DFT results

crystal	symmetry	theory	remark	ΔEf [eV per atom]	experiment
AlB₅N₆	Amm2, #38	PET-MAD-S 1.6+D3(BJ) (machine-learned potential)	-	-1.16	-
Ga₂AlAs₃	Cm, #8	TPSS	doubtful: it includes the strain energy of another functional's geometry	-0.38	-
KRbSeBr6	P42/mmc	PBE	-	-1.00	-
In₂AsAl₂N₅	R3m, #160	PET-OMat-S (machine-learned potential)	-	-0.24	-
ordered Hg₀.₅Zn₀.₅Se	P3m1, #156	LDA	doubtful: it includes the strain energy of another functional's geometry	-0.34	-
stannite copper manganese tin selenide	I4̄2m, #121	PBEsol	-	-0.27	-
BaSrHfZrO6	Pmmm	r2SCAN	doubtful: it includes the strain energy of another functional's geometry	-3.68	-
Cs₂PbGeBr₆	P4/mmm, #123	PET-MAD-S 1.6 (machine-learned potential)	-	-1.46	-
Cd₂AsCl	R3m, #160	LDA	-	-0.34	-
Y2STe2	P-6m2	PBE	-	-1.49	-
TaSnSe₄	P2/m, #10	PBE+D3(BJ)	-	-0.54	-
cubic Sb₂Pb₂O₇	-	r²SCAN+rVV10	doubtful: it includes the strain energy of another functional's geometry	-1.57	-
ordered AlP₀.₅As₀.₅	R3m, #160	PBE+D3	-	-0.57	-
ordered W₀.₅Mo₀.₅SiC₂	P3m1, #156	PET-OMAD-S (machine-learned potential)	-	0.19	-
NaBaZrNbO₆	F4̄3m, #216	LDA	-	-3.24	-
RbZnCO₃F	P6̄m2, #187	SevenNet-l3i5 (machine-learned potential)	-	-1.67	-
NaO	P-62m	PBE	doubtful: the cell isn't fully relaxed	-1.05	formation enthalpy -510.9 kJ/mol for Na2O2 (298 K)
W₂MoN₃	P6̄m2, #187	PBE	-	-0.36	-
Ti₃V₃Al₂C₄	P3m1, #156	PET-OMAD-S (machine-learned potential)	-	-0.73	-
NiCo₃Si₈	Cmmm, #65	PBE	-	-0.46	-
Mn2FeCoNi12	Pmmm	PBEsol	-	-0.06	-
AgNiFeF6	P42nm	PBE+U	-	-2.20	-
AlCu	P63/mmc	PET-OMat-S (machine-learned potential)	-	-0.15	AlCu (C2/m): formation enthalpy -9.8 kcal/mol (298 K)
TiMoSe₄	P3̄m1, #164	optB86b-vdW	doubtful: it includes the strain energy of another functional's geometry	-0.84	-
ordered Sc₀.₅In₀.₅N	P1̄, #2	PBE	-	-0.75	-
Ti₂TaVSi₄	Pmm2, #25	PBE	-	-0.39	-
Zn₂In₂O₅	P6₃/mmc, #194	PBE	-	-1.44	-
Ga₃PAs₂	Cc, #9	PET-OMat-S (machine-learned potential)	-	-0.36	-
Sc₂Cr₄O₉	Pbam, #55	PBE+U	-	-2.66	-
Sr₂BiTaO₆	Amm2, #38	r²SCAN+rVV10	-	-2.62	-
Mg3ZnSe4	P-43m	AM05	-	-1.05	-
WSi₃C₄	P3m1, #156	PET-MAD-S 1.6 (machine-learned potential)	-	-0.04	-